compound & space group & case & theory & remark & result \\
\hline
SiGe & No. 216 & Si primary knock-on atom (PKA), single 20.6 eV recoil event in a 144-atom cell at 0 K, 4-fold Ge coordination, launched ~3° from [110] and 38° from the vector to a bonded neighbour, initial line of flight passing 0.2 Å from the Si atom 3.9 Å ahead & r2SCAN molecular dynamics & - & potential energy increase ΔU with respect to the ideal lattice after 3.81 fs 1.30 eV; potential energy increase ΔU with respect to the ideal lattice after 4.79 fs 2.03 eV; potential energy increase ΔU with respect to the ideal lattice after 7.86 fs 4.91 eV; potential energy increase ΔU with respect to the ideal lattice after 11.23 fs 6.89 eV; potential energy increase ΔU with respect to the ideal lattice after 17.22 fs 5.29 eV; potential energy increase ΔU with respect to the ideal lattice after 24.49 fs 6.90 eV \\
Si & No. 227 & Si primary knock-on atom (PKA), E$_{PKA}$ = 11.9 eV, one run, T = 0 K, 144 atoms, CN = 4 (Si), initial velocity along [-0.33 -0.95 -1], 49° off the PKA→bonded neighbor vector, impact parameter b = 0.9 Å to Si 3.7 Å ahead & RPBE on r2SCAN geometries & not checked against measurements & max. PE over trajectory frames (perfect lattice taken as zero) 9.80 eV \\
Si3N4 & - & recoiling N atom, β-Si3N4 structure, off the threefold axes, bonded to 3 Si, 182-atom cell at 0 K, kicked about 3° off the line of one of its bonds, towards that neighbour, 3° from pointing at a bonded neighbour, 90° from the c axis, on a line that passes 0.1 Å from the Si atom 1.7 Å ahead, one trajectory after a recoil of 46.9 eV & r2SCAN molecular dynamics & - & potential energy increase ΔU with respect to the ideal lattice after 2.66 fs 18.51 eV; potential energy increase ΔU with respect to the ideal lattice after 3.6 fs 32.26 eV; potential energy increase ΔU with respect to the ideal lattice after 5.36 fs 19.37 eV; potential energy increase ΔU with respect to the ideal lattice after 8.17 fs 5.44 eV; potential energy increase ΔU with respect to the ideal lattice after 12.01 fs 6.62 eV; potential energy increase ΔU with respect to the ideal lattice after 17.83 fs 22.18 eV \\
SiO$_{2}$ & - & O primary knock-on atom (PKA), α-quartz lattice, CN = 2 (Si), N$_{atoms}$ = 180, T = 0 K, angle of recoil to [11$\bar{2}$0] ≈ 3°, to an outward bond vector = 22°, impact parameter b = 0.3 Å for O at 4.9 Å along the recoil direction, E$_{PKA}$ = 39.1 eV, single run & r²SCAN & not checked against measurements & max. PE over trajectory frames (perfect lattice taken as zero) 28.03 eV \\
Ge & Fd-3m & recoiling Ge atom, bonded to 4 Ge, 144-atom cell at 0 K, kicked along [-1 -0.32 -0.49], 54° from pointing at a bonded neighbour, on a line that passes 0.6 Å from the Ge atom 4.7 Å ahead, one trajectory after a recoil of 14.3 eV & r2SCAN molecular dynamics & - & potential energy increase ΔU with respect to the ideal lattice after 58.34 fs 8.99 eV; potential energy increase ΔU with respect to the ideal lattice after 91.8 fs 8.98 eV; potential energy increase ΔU with respect to the ideal lattice after 133.47 fs 11.80 eV; potential energy increase ΔU with respect to the ideal lattice after 200.97 fs 11.48 eV; potential energy increase ΔU with respect to the ideal lattice after 298.44 fs 9.63 eV; potential energy increase ΔU with respect to the ideal lattice after 447.39 fs 10.21 eV \\
MgO & No. 225 & Mg primary knock-on atom (PKA), 6-fold coordinated by O, 184 atoms in the cell, 0 K, knock-on direction ≈3° from [111] and 52° from an outward bond vector, O atom 3.6 Å ahead and 0.2 Å off that line, one run with recoil energy 67.5 eV & PBEsol on r2SCAN geometries & not checked against measurements & max. PE over trajectory frames (perfect lattice taken as zero) 43.89 eV \\
Al$_{2}$O$_{3}$ & - & O primary knock-on atom (PKA), corundum structure, PKA coordinated by 4 Al, 190-atom supercell at 0 K, recoil direction [0.96 -1 0.04 0.74], 29° from the direction to a bonded neighbor, impact parameter 0.8 Å with the O atom 2.6 Å ahead, single trajectory, PKA energy 46.9 eV & RPBE on r2SCAN geometries & not checked against measurements & max. PE over trajectory frames (perfect lattice taken as zero) 33.32 eV \\
MoS$_{2}$ & - & S primary knock-on atom (PKA), 2H stacking, CN = 3 (Mo), N = 150 atoms, T = 0 K, lattice from r2SCAN+rVV10, recoil tilted ~3° from [000$\bar{1}$], 128° from the vector to a bonded atom, impact parameter b = 0.2 Å for the Mo 4.7 Å downrange, E$_{PKA}$ = 8.29 eV, single run & r²SCAN & not checked against measurements & max. PE over trajectory frames (perfect lattice taken as zero) 7.60 eV \\
AlN & No. 186 & N primary knock-on atom (PKA), wurtzite phase, 74 eV PKA bonded to 4 Al, 192 atoms, T = 0 K, launched ~3° off [0001] and 69° off the vector to a bonded neighbor, aimed to miss the Al atom 3.1 Å ahead by 0.2 Å, one MD run & r²SCAN & not checked against measurements & max. PE over trajectory frames (perfect lattice taken as zero) 54.25 eV \\
SiC & No. 186 & C primary knock-on atom (PKA), single 22.6 eV recoil event, 4H structure, one of the nonequivalent lattice sites, 4-fold coordinated by Si, 192-atom simulation cell, T = 0 K, initial velocity along [-0.03 -0.97 1 0.8] at 57° to a nearest-neighbor direction, aimed 1.6 Å wide of the Si atom 4.1 Å ahead & r2SCAN molecular dynamics & - & potential energy increase ΔU with respect to the ideal lattice after 2.36 fs 2.09 eV; potential energy increase ΔU with respect to the ideal lattice after 3.55 fs 4.06 eV; potential energy increase ΔU with respect to the ideal lattice after 4.78 fs 6.02 eV; potential energy increase ΔU with respect to the ideal lattice after 7.43 fs 8.85 eV; potential energy increase ΔU with respect to the ideal lattice after 11.18 fs 11.62 eV; potential energy increase ΔU with respect to the ideal lattice after 16.42 fs 14.96 eV \\
HfO2 & - & recoiling O atom, monoclinic baddeleyite structure, axes a < b < c, β = 99°, bonded to 3 Hf, 192-atom cell at 0 K, kicked about 3° off the line of one of its bonds, towards that neighbour, 3° from pointing at a bonded neighbour, 68° from the c axis, on a line that passes 0.1 Å from the Hf atom 2.0 Å ahead, one trajectory after a recoil of 35.7 eV & r2SCAN molecular dynamics & the pseudopotentials are a few % off in the closest collision & potential energy increase ΔU with respect to the ideal lattice after 27.55 fs 18.18 eV; potential energy increase ΔU with respect to the ideal lattice after 42.14 fs 18.68 eV; potential energy increase ΔU with respect to the ideal lattice after 62.55 fs 23.23 eV; potential energy increase ΔU with respect to the ideal lattice after 94.24 fs 22.32 eV; potential energy increase ΔU with respect to the ideal lattice after 139.67 fs 19.91 eV; potential energy increase ΔU with respect to the ideal lattice after 210.29 fs 15.81 eV \\
C & No. 227 & C primary knock-on atom (PKA), 4-fold coordinated by C, 184 atoms in the cell, 0 K, knock-on direction ≈3° from [110] and 37° from an outward bond vector, C atom 2.5 Å ahead and 0.1 Å off that line, one run with recoil energy 61.6 eV & r2SCAN molecular dynamics & - & potential energy increase ΔU with respect to the ideal lattice after 24.48 fs 51.89 eV; potential energy increase ΔU with respect to the ideal lattice after 35.74 fs 46.86 eV; potential energy increase ΔU with respect to the ideal lattice after 54.3 fs 42.35 eV; potential energy increase ΔU with respect to the ideal lattice after 81.19 fs 43.44 eV; potential energy increase ΔU with respect to the ideal lattice after 121.4 fs 41.25 eV; potential energy increase ΔU with respect to the ideal lattice after 180.97 fs 35.59 eV \\